| formula | space group | case | functional | remark | result |
|---|---|---|---|---|---|
| isolated Pt adatom on Cu(100) under 3% biaxial compressive strain | - | - | transition-state theory on r2SCAN+rVV10 | not checked against measurements; the prefactor is assumed, and may be tenfold off | site-exchange rate per path with a top-layer atom, 25 °C 1.1e-05 s⁻¹; site-exchange rate per path with a top-layer atom, 100 °C 0.034 s⁻¹; site-exchange rate per path with a top-layer atom, 250 °C 320 s⁻¹; site-exchange rate per path with a top-layer atom, 400 °C 51000 s⁻¹ |
| the gas-phase dissociative electron attachment e⁻ + SbCl2(NiPr2) → SbCl(NiPr2)⁻ + Cl | - | - | ωB97M-V//ωB97X-D3(BJ) | not checked against measurements | thermodynamic threshold (T = 0 K) 1.91 eV |
| gaseous AsH2(NMe2) | - | name: (dimethylamino)arsine | binary-encounter-Bethe (BEB) theory on G0W0 levels//ωB97X-D3(BJ) | not checked against measurements | total electron impact ionisation cross-section at 10 eV 0.197 Å²; total electron impact ionisation cross-section at 12 eV 0.874 Å²; total electron impact ionisation cross-section at 15 eV 2.35 Å²; total electron impact ionisation cross-section at 20 eV 5.40 Å²; total electron impact ionisation cross-section at 30 eV 9.70 Å²; total electron impact ionisation cross-section at 50 eV 12.9 Å² |
| HfZrO4 | Pc | Au dopant on a Hf site (Au_Hf), net spin 0 μB at charge -1 and 1 μB at charge -2 | DFT (r2SCAN) | - | generalized coordinate change ΔQ, charge states -1/-2 1.87 amu^½ Å; max. atomic displacement, -1/-2 0.17 angstrom |
| WN/o-ZrO2/WN stack in short circuit ((001)-oriented Pca2_1 film, N-terminated (0001) electrodes) | - | 8 cation planes thick, NiAs-type WN strained to fit the film, abrupt single-domain model, polarization counted from cubic fluorite | RPBE on r2SCAN+rVV10 geometries | the same calculation in r2SCAN+rVV10 missed its lab check; the electrode is strained by up to 6.8%; an electrode reconstructed; includes any change in the interface's bonding | ΔΦB for electrons (P away from electrode − P toward electrode) -2.01 eV |
| w-AlN | - | Zr–C defect pair (Zr_Al–C_N), charge +1, spin 1/2, about C3v symmetry, nucleus: Al with 3 N at 1.87 to 1.89 Å and 1 C at 1.97 Å, 1.97 Å from the atom with the most spin, mean of 3 alike | hybrid DFT (HSE06) | - | quadrupole coupling constant CQ(²⁷Al) 2.81 MHz; asymmetry of the EFG tensor 0.42; net unpaired spin inside the atomic Voronoi polyhedron 0.006 electrons; s-projected spin magnetization within the atom's PAW sphere -0.003 electrons; PAW-sphere p spin population of the atom -0.002 electrons; d-orbital spin population in the atom's PAW sphere 0.005 electrons |
| 3C-SiC | F-43m | Be dopant on a Si site (Be_Si), 3C polytype, charge -1, spin 1/2, about C3v symmetry, nucleus: C with 4 Si at 1.88 to 1.90 Å, 2.95 Å from the atom with the most spin, mean of 3 alike | hybrid DFT (HSE06) | - | smallest-magnitude principal value of the ¹³C hyperfine tensor 9.40 MHz; intermediate-magnitude principal value of the ¹³C hyperfine tensor 9.61 MHz; ¹³C hyperfine tensor eigenvalue with the largest absolute value 24.1 MHz; core spin-polarisation contribution to the ¹³C Fermi contact term -5.07 MHz |
| WSe2 | - | knocked-on selenium atom, 2H polytype, bonded to 3 W, 150-atom cell at 0 K, at r2SCAN+rVV10's lattice, kicked about 3° off the line of one of its bonds, towards that neighbour, 3° from pointing at a bonded neighbour, 46° from the c axis, on a line that passes 0.1 Å from the W atom 2.5 Å ahead, one trajectory after a recoil of 35.7 eV | r2SCAN molecular dynamics | - | final N_vac(Se) 0.00; final N_vac(W) 1; total number of atoms left in interstitial, off-lattice or antisite positions 2; like-atom replacement count 0.00; final PKA displacement 0.1 angstrom |
| Si(111)–H surface | - | band of the Ge-H stretch of GeH bonded to three Si (2 modes per cell) at the reacting site before the step H* + H* → H2(g) (at two neighbouring top atoms (Ge-H and Ge-H)), 1.2 nm² cell | DFT (PBEsol) | not checked against measurements | integrated IR absorption intensity per cell, polarised along the surface normal 37 km/mol |
| amorphous In-Ga-Zn-O (In:Ga:Zn = 2:1:1) | - | O atom (bonded to 3 In and 1 Ga; 3.71 Å from the defect) at interstitial H (charge -1; as H on metal; nearest metals In at 1.8 Å, Ga at 1.9 Å, Ga at 2.7 Å, Ga at 3.2 Å and In at 3.2 Å) | LAK on r2SCAN geometries | such values missed their lab check; a learned potential made the glass; the structure isn't a minimum in HSE06; usually not the lowest form at this charge; includes a lasting rearrangement of the glass | oxygen-17 quadrupolar coupling C_Q 1.62 MHz |
| θ-Al2O3 | C2/m | Si dopant on an Al site (Si_Al), charge 0, spin 1/2, on the Al site with 4 O at a mean 1.77 Å, about C1 symmetry, nucleus: Si with 4 O at 1.69 to 1.75 Å, part of the defect and with the most spin | PBEsol on HSE06 geometries | this charge is never the stable one | net unpaired spin inside the atomic Voronoi polyhedron 0.326 electrons |
| freestanding (111)-oriented ZrO2 thin film 6 cation layers thick, cut from the ferroelectric orthorhombic Pca2_1 phase | - | polar axis c, with 1 × (OH⁻ added on the positive face and H⁺ added on the negative face), doped with 2 Al for Zr and 1 O vacancy per 46 Å² cell, dopants in the outermost cation layer at the polarization's positive face | PBEsol on r2SCAN+rVV10 geometries | not checked against measurements; includes a lasting rearrangement of the host | solution energy relative to corundum and monoclinic ZrO2 0.459 eV per Al |
| WSi2 | I4/mmm | Cl at an interstitial site (Cl_i), most stable site, Cl next to 2 W and 6 Si | DFT (r2SCAN) | rough, from a coarse k-mesh | defect relaxation volume 25.2 Å³ |
| dissociation of SiH2Cl2* into SiH2Cl* and Cl* on the Si-terminated C54 TiSi2(111) surface precovered with 15.4 F atoms/nm² | - | 1.36 nm² cell | rev-vdW-DF2 | the layer has a lower arrangement that the search missed; the surface itself rearranges; counts from the reactant's rearranged layer; may include a further rebuilding of the surface | TS Cl···Si distance (bond cleavage) 2.61 angstrom; imaginary frequency of the transition state (magnitude, rigid slab) 153 cm-1; Q_ads^TS (Bader, net) -0.17 e; ZPE correction to Ea,fwd -0.02 eV |
| F-adsorbed ZrN(100) (θ = 19.1 F/nm², initially adsorbate-free surface) | - | removal of one surface atom as ZrF(g), 0.84 nm² cell | rev-vdW-DF2//r2SCAN+rVV10 | not checked against measurements; a rebuilt layer, which a real surface needn't reach; an upper bound; the slab may be too thin | energy of removal at the most favourable site found, using surface ligands where any are needed 10.04 eV |
| Si0.5Ge0.5(100), with OH on each dimer's Si and H on its Ge, on alternate sides of the row | - | band of the antisymmetric Si-O stretch of O bonded to two Si (one mode per cell) at the reacting site after the step O-H* + SiMe3(NMe2) → O-SiMe3* + HNMe2, 1.2 nm² cell | DFT (PBEsol) | one random arrangement of the alloy; the product may have lower forms | average length of the stretching bonds 1.652 angstrom |